{"formula": "non-crystalline InGaZnO4 formed by cooling at 3 kelvin per picosecond", "case": "Ga atom (bonded to 4 O; 3.03 Å from the defect) at an O vacancy with one H 4.4 Å away (charge +1; as H on metal; the missing O was bonded to 2 Ga and 1 Zn; the metals nearest to the vacant site are Ga at 1.8 Å, Ga at 2.0 Å, Zn at 2.7 Å, Zn at 2.9 Å and Zn at 3.2 Å)", "xc": "LAK on r2SCAN geometries", "remark": "such values missed their lab check; a learned potential made the glass", "quadrupole interaction constant C_Q of the ⁷¹Ga nucleus [MHz]": -19.8}
{"formula": "amorphous oxide of Ga and Zn in the atomic ratio 2:1", "case": "Ga atom (bonded to 4 O; 3.97 Å from the defect) at interstitial H (charge -1; as a hydroxyl; nearest metals Ga at 2.4 Å, Zn at 2.5 Å, Zn at 3.1 Å, Ga at 3.1 Å and Zn at 3.2 Å)", "xc": "HSE06 on r2SCAN geometries", "remark": "such values missed their lab check; a learned potential made the glass; it may ionize in a larger cell; metals trap two of the electrons", "quadrupole interaction constant C_Q of the ⁷¹Ga nucleus [MHz]": 21.0}